Formula; Case; Theory; Remark; Result
free-standing ZrO₂ slab (parent phase: monoclinic P21/c, orientation: (111), cation layers: 6); bare, doped with 1 Al for Zr and 1 interstitial H per 49 Å² cell, dopants in the outermost cation layer; one-shot HSE06 on r2SCAN+rVV10 orbitals and geometries; "not checked against measurements; includes a lasting rearrangement of the host; the k-mesh can miss a band edge"; "ionization energy of the surface near the dopants 7.46 eV; ionisation energy of the far face 7.86 eV; EA (surface nearest the dopants) 2.05 eV; electron affinity of the far surface 2.45 eV; calculated energy gap (counting any surface states) 5.41 eV"
a free-standing (101) film of 8 cation layers cut from polar orthorhombic (Pca21) ZrO2; polar axis c, with 3 NH3 taken up on each face per 37 Å² cell; r2SCAN+rVV10; "the same calculation in HSE06 missed its lab check; it may have no barrier to the lower form; sensitive to the arrangement of H; only metastable; the k-mesh can miss a band edge"; ionization energy from the bulk VBM at the negative polar surface 5.39 eV
a free-standing (100) film of 6 cation layers cut from polar orthorhombic (Pca21) HfO2; polar axis c, 1×2 cell, bare, doped with 1 Ba for Hf and 1 O vacancy per 51 Å² cell, dopants in the middle layers; r2SCAN+rVV10; "not checked against measurements; the k-mesh can miss a band edge"; "IP (surface with the higher vacuum level) 7.67 eV; ionization potential (IP) at the face with the lower vacuum level 6.72 eV; electron affinity (E_vac − EC), higher-E_vac face 4.23 eV; electron affinity (E_vac − EC), lower-E_vac surface 3.28 eV; calculated energy gap (counting any surface states) 3.44 eV"
a free-standing (101) film of 6 cation layers cut from tetragonal (P42/nmc) ZrO2; indexed on a 3.6 × 3.6 × 5.2 Å cell, bare, doped with 1 Zn for Zr and 1 O vacancy per 45 Å² cell, dopants in the second cation layer; r2SCAN+rVV10; "not checked against measurements; the k-mesh can miss a band edge"; "ionization energy of the surface near the dopants 6.29 eV; ionisation energy of the far face 7.15 eV; EA (surface nearest the dopants) 2.02 eV; electron affinity of the far surface 2.88 eV; calculated energy gap (counting any surface states) 4.27 eV"
vacuum-separated Hf₀.₅Zr₀.₅O₂ (101) slab containing 3 cation planes and constructed from the tetragonal structure (space group P42/nmc); indexed on a 3.6 × 3.6 × 5.2 Å cell, Hf and Zr in alternate planes, in-plane lattice relaxed, with areas as cut, bare; HSE06 on r2SCAN+rVV10 geometries; "not checked against measurements; the k-mesh can miss a band edge"; "IP (surface with the higher vacuum level) 8.16 eV; ionization potential (IP) at the face with the lower vacuum level 8.13 eV; electron affinity (E_vac − EC), higher-E_vac face 2.54 eV; electron affinity (E_vac − EC), lower-E_vac surface 2.51 eV"
I41/amd TiO₂ (anatase) as a freestanding (100) slab 8 cation layers thick; 2×1 cell, with 3 × (O added as a peroxide) on each face per 72 Å² cell; r2SCAN+rVV10; "the same calculation in HSE06 missed its lab check; the k-mesh can miss a band edge"; bulk-referenced ionization potential (average of the two surfaces) 7.65 eV
a free-standing (0001) film of 4 cation layers cut from hexagonal (P-3m1) La2O3; indexed on a 3.9 × 3.9 × 6.1 Å cell, 2×2 cell, with 1 × (3 O replaced by 2 N) on each face per 53 Å² cell; one-shot HSE06 on r2SCAN+rVV10 orbitals and geometries; "not checked against measurements; the k-mesh can miss a band edge"; "IP (average of both sides) 4.64 eV; average electron affinity (EA) of the top and bottom surfaces 1.91 eV; calculated energy gap (counting any surface states) 2.73 eV"
a free-standing (111) film of 6 cation layers cut from polar orthorhombic (Pca21) HfO2; polar axis c, with 1 × (OH⁻ added on the positive face and H⁺ added on the negative face), doped with 2 Gd for Hf and 1 O vacancy per 45 Å² cell, dopants in the middle layers; r2SCAN+rVV10; "not checked against measurements; the doped film is only metastable; sensitive to the arrangement of H; the k-mesh can miss a band edge; 4f levels left out"; "ionization potential (IP) on the positive-polarization side 6.53 eV; ionization energy of the negative polar surface 5.93 eV; electron affinity (positive polarization face) 2.14 eV; electron affinity (EA) on the face with negative polarisation charge 1.55 eV; calculated energy gap (counting any surface states) 4.38 eV"
(10-10) slab in vacuum with 6 cation layers cleaved from bulk wurtzite ZnO (space group P6_3mc); 2×1 cell, bare, doped with 1 Ga for Zn and 1 N for O per 34 Å² cell, dopants in the second cation layer; r2SCAN+rVV10; "not checked against measurements; the k-mesh can miss a band edge"; "ionization energy of the surface near the dopants 5.69 eV; ionisation energy of the far face 5.85 eV; EA (surface nearest the dopants) 4.63 eV; electron affinity of the far surface 4.79 eV; calculated energy gap (counting any surface states) 1.06 eV"
(10-10) slab in vacuum with 6 cation layers cleaved from bulk wurtzite ZnO (space group P6_3mc); 2×1 cell, bare, doped with 1 In for Zn and 1 N for O per 34 Å² cell, dopants in the middle layers; r2SCAN+rVV10; "not checked against measurements; the k-mesh can miss a band edge"; "IP (average of both sides) 5.80 eV; average electron affinity (EA) of the top and bottom surfaces 4.89 eV; calculated energy gap (counting any surface states) 0.91 eV"
isolated slab with 6 metal-atom layers built from bulk ferroelectric Pca21 ZrO₂ in the (111) orientation; polar axis c, with 1 × (OH⁻ added on the positive face and H⁺ added on the negative face), doped with 2 La for Zr and 1 O vacancy per 46 Å² cell, dopants in the middle layers; one-shot HSE06 on r2SCAN+rVV10 orbitals and geometries; "not checked against measurements; the doped film is only metastable; sensitive to the arrangement of H; the k-mesh can miss a band edge"; "ionization potential (IP) on the positive-polarization side 7.29 eV; ionization energy of the negative polar surface 6.55 eV; electron affinity (positive polarization face) 2.43 eV; electron affinity (EA) on the face with negative polarisation charge 1.68 eV; calculated energy gap (counting any surface states) 4.86 eV"
a free-standing (101) film of 6 cation layers cut from tetragonal (P42/nmc) ZrO2; indexed on a 3.6 × 3.6 × 5.2 Å cell, with 2 H2O taken up on each face, doped with 1 Si for Zr per 45 Å² cell, dopants in the middle layers; r2SCAN+rVV10; "not checked against measurements; sensitive to the arrangement of H; the k-mesh can miss a band edge"; "IP (average of both sides) 6.85 eV; average electron affinity (EA) of the top and bottom surfaces 2.25 eV; calculated energy gap (counting any surface states) 4.59 eV"
vacuum-separated Hf₀.₅Zr₀.₅O₂ (101) slab containing 6 cation planes and constructed from the tetragonal structure (space group P42/nmc); indexed on a 3.6 × 3.6 × 5.2 Å cell, Hf and Zr in alternate planes, with 2 H2O taken up on each face, doped with 1 Sr for Hf and 1 O vacancy per 45 Å² cell, dopants in the middle layers; one-shot HSE06 on r2SCAN+rVV10 orbitals and geometries; "not checked against measurements; sensitive to the arrangement of H; the k-mesh can miss a band edge"; "IP at the higher-vacuum-level face (pre-doping) 7.70 eV; ionisation potential at the surface with the lower vacuum level before doping 7.48 eV; χ at the face whose vacuum level was higher before doping 1.94 eV; χ, face with the lower vacuum level pre-doping 1.71 eV; calculated energy gap (counting any surface states) 5.77 eV"
I41/amd TiO₂ (anatase) as a freestanding (101) slab 6 cation layers thick; 2×1 cell, bare, doped with 1 La for Ti and 1 interstitial H per 39 Å² cell, dopants in the second cation layer; one-shot HSE06 on r2SCAN+rVV10 orbitals and geometries; "not checked against measurements; the k-mesh can miss a band edge"; "ionization energy of the surface near the dopants 8.11 eV; ionisation energy of the far face 8.30 eV"
free-standing Hf₀.₅Zr₀.₅O₂ slab (parent phase: monoclinic P21/c, orientation: (001), cation layers: 6); Hf and Zr in alternate planes, 2×1 cell, bare, doped with 2 Dy for Hf and 1 O vacancy per 53 Å² cell, dopants in the second cation layer at the face with the lower vacuum level before doping; r2SCAN+rVV10; "not checked against measurements; the k-mesh can miss a band edge; 4f levels left out"; "IP at the higher-vacuum-level face (pre-doping) 8.14 eV; ionisation potential at the surface with the lower vacuum level before doping 8.27 eV; χ at the face whose vacuum level was higher before doping 4.23 eV; χ, face with the lower vacuum level pre-doping 4.36 eV; calculated energy gap (counting any surface states) 3.91 eV"